First-principles data

| Formula | Space group | System | Method | Surface energy σ [J/m^2] |
|---|---|---|---|---|
| orthorhombic calcium tin oxide (CaSnO3) | Cmcm | (110) surface plane, film 12.0 angstroms in thickness | PET-OMAD-S (machine-learned potential) | 1.55 |